When Nb1 O4 Ti1 (P21/c) is calculated with DFT-r2SCAN, the calculated Eg is 0.00 eV.